First-principles data

Calculations on a SrSiV2O8(10-10) slab (P-3, no. 147) (slab thickness = 13.8 Å) with HISS yield a computed smallest direct gap of 5.451 eV.

With rSCAN, we obtain for YInSe3 (P3m1, no. 156) a hole mass (harmonic mean over directions) of 0.558 m_e.

Calculations on a NiAlNO(1 0 0) slab (P4/nmm, no. 129) (slab thickness = 5.3 Å) with DFT (r2SCAN) yield a density of states within about 0.2 eV of the Fermi level of 0.162 states/eV per atom, a spin polarisation near the Fermi level of 85.97 % and a largest spin moment on one atom of 0.732 μB.

Calculations on a KHSe3(0 0 1) slab (P-1, no. 2) (slab thickness = 12.6 Å) with DFT (r2SCAN) yield an electron affinity of 3.76 eV.

Calculations on Hf8Ni4AsP3 (Cm, no. 8) with HISS (remark: doubtful: it includes the strain energy of another functional's geometry) yield an energy of mixing from Hf2NiP and Hf2NiAs in the P21/m structure of 2.234 meV/atom.

Calculations on the (100) surface of BaSrAu4 (Immm) (7.1 Å film) with BEEF-vdW yield a work function of 3.52 eV.

With hybrid DFT (HSE06), we obtain for Ag3VSe4 (P-43m, no. 215) a hole mass (harmonic mean over directions) of 0.632 m_e.

Calculations on a substitutional aluminum impurity at the silicon site (site 2 of 3) in Ca2Ir3PtSi4 (C222, no. 21) (1/12 substitution) with DFT (r2SCAN) yield a lattice constant a of 5.749 Å, a lattice constant b of 5.756 Å, a lattice constant c of 10.21 Å, a mean distance from the doped site to its 4 nearest neighbours of 2.487 Å and a change in volume per atom of 0.422 %.

Calculations on a sheet of InAt3 (C2/m) (1 layer) with rVV10 yield a hole mass (harmonic mean over directions) of 0.460 m_e.

With DFT (LDA), we obtain for a Ca4SnP(1 0 1) slab (P4/mmm, no. 123) (slab thickness = 4.1 Å) a density of states within about 0.2 eV of the Fermi level of 0.771 states/eV per atom.

With hybrid DFT (HSE06), we obtain for a BaVAs2O8(1 0 0) slab (C2/m, no. 12) (slab thickness = 8.2 Å) an electron affinity of 5.50 eV.

With PBEsol+SOC, we obtain for triiron aluminide (Immm, no. 71) a density of states within about 0.4 eV of the Fermi level of 1.045 states/eV per atom, a largest spin moment on one atom of 2.305 μB and a largest orbital moment on one atom, in size of 0.059 μB. As measured, Fe3Al (ordered bcc, Fm-3m) has an ordered moment of 2.14 μB (for Fe, Fe site with eight Fe neighbours).

Calculations on a BaPdGe2(11-20) slab (R-3m, no. 166) (slab thickness = 8.6 Å) with DFT (PBEsol) yield a surface energy of 0.80 J/m².

Calculations on a Pb4SnS5(1 0 0) slab (I4/m, no. 87) (slab thickness = 4.6 Å) with DFT (LDA) (remark: doubtful: it includes the strain energy of another functional's geometry) yield a surface energy of 0.52 J/m².

With DFT (PBEsol), we obtain for Ti5Rh4Pt (P4/mmm, no. 123) (remark: without LO-TO splitting) a top optical phonon of 289 cm⁻¹.

Calculations on Fe4Co5 (I4/mmm) with DFT (r2SCAN) yield an energy of formation of -0.16 eV per atom.

With optPBE-vdW, we obtain for a substitutional lanthanum impurity at the strontium site in LiSrP (P-6m2, no. 187) (1/8 substitution) (remark: doubtful: it includes the strain energy of another functional's geometry) a substitution energy of -0.06 eV.

With PET-OMAD-S (machine-learned potential), we obtain for a substitutional tellurium impurity at the antimony site (next to 3 Al and 1 Ga) in Ga6AlAs5Sb2 (P1, no. 1) (1/6 substitution) a substitution energy of -0.39 eV.

With hybrid DFT (HSE06), we obtain for a substitutional scandium impurity at the yttrium site in YLF (I4_1/a, no. 88) (1/4 substitution) a computed widest gap near the Fermi level of 8.913 eV and a computed gap between filled and empty levels of 8.913 eV. In experiments on undoped LiYF4 (scheelite, I41/a), the band gap is 10.3 eV (single crystal).

With DFT (r2SCAN), we obtain for a Rh2Pt(1 0 0) slab (I4/mmm, no. 139) (slab thickness = 4.1 Å) a density of states within about 0.2 eV of the Fermi level of 1.875 states/eV per atom.

Calculations on neutral lithium at an interstitial site in ordered Sn0.8Ge0.2Se2 (P-3m1, no. 164) (45-site supercell, all Δμ = 0 relative to the elemental phases) with rev-vdW-DF2 (remark: doubtful: it includes the strain energy of another functional's geometry) yield a defect formation energy of -1.83 eV.

With SG4, we obtain for NaTe (Pbam) a volume of 27.4 Å³ per atom.

With HSEsol, we obtain for a neutral selenium-on-sulfur antisite defect (site 2 of 2) in a sheet of Sb2SSeTe (simulation box of 20 atoms) an electron affinity of 4.57 eV.

Calculations on a HfVO4(0 1 0) slab (P2/c, no. 13) (slab thickness = 15.3 Å) with hybrid DFT (HSE06) yield an electron affinity of 4.91 eV.

Calculations on a thin (010)-oriented layer of FeCo5 (with a thickness of about 10 Å) with vdW-DF2 yield a net moment of 1.81 μB per atom.

With MS-PBEl, we obtain for the (111) surface of PaO2 (Fm-3m) (12.5 Å film) a density of states within about 0.2 eV of the Fermi level of 1.120 states/eV per atom.

With DFT (PBEsol), we obtain for a substitutional lutetium impurity at the hafnium site in dihafnium silicide (I4/mcm, no. 140) (1/16 substitution) a density of states within about 0.4 eV of the Fermi level of 0.545 states/eV per atom.

Calculations on a neutral chromium vacancy defect in SrAgCrSe3 (P2_1/m, no. 11) (24-site supercell, all Δμ = 0 relative to the elemental phases) with MACE-MPA-0 (machine-learned potential) yield a defect formation energy of 1.76 eV.

With r²SCAN+rVV10, we obtain for Au substituting for Cr in C11b Cr2Al (I4/mmm) (1 in 18) a substitution energy of 0.42 eV.

Calculations on a Ca2ScCu9(1 0 0) slab (C2/m, no. 12) (slab thickness = 4.1 Å) with DFT (PBEsol) yield a work function of 3.39 eV.

With r²SCAN+D3(BJ), we obtain for Zr3S2TeSe3 (P1, no. 1) (remark: doubtful) a mean electron mass of 0.55 electron masses.

Calculations on Pt4AuSn (P21/m) with DFT (PBEsol) yield a volume of 16.1 Å³ per atom.